{"formula": "In replacing P near the interface between pseudomorphic In0.5Ga0.5As and the InP(001) substrate", "case": "in InP, 8.1 Å from interface 1, bonded to 4 In atoms", "xc": "HSE06", "remark": "one site in one model; this method missed its lab check", "vertical level above valence band of In0.5Ga0.5As (charge 0 to -1) [eV]": 0.69, "relaxation energy after the vertical transition (charge 0 to -1) [eV]": 0.22, "vertical level above valence band of In0.5Ga0.5As (charge -1 to 0) [eV]": 0.26, "relaxation energy after the vertical transition (charge -1 to 0) [eV]": 0.21, "mass-weighted displacement ΔQ between the charge states (0/-1) [amu^½ Å]": 3.5}
{"formula": "near-interface As vacancy in Al2O3/In0.5Ga0.5As(110)", "case": "interface 1 (Al2O3 on the upper (110) face of In0.5Ga0.5As), 7.1 Å into In0.5Ga0.5As, bonded to 2 Ga + 2 In", "xc": "HSE06", "remark": "one site in one model; one charge is only metastable; includes a wider rearrangement of the stack; this method missed its lab check; includes rebonding", "vertical level above valence band of In0.5Ga0.5As (charge -2 to -3) [eV]": 1.25, "relaxation energy after the vertical transition (charge -2 to -3) [eV]": 0.23, "mass-weighted displacement ΔQ between the charge states (-2/-3) [amu^½ Å]": 5.5}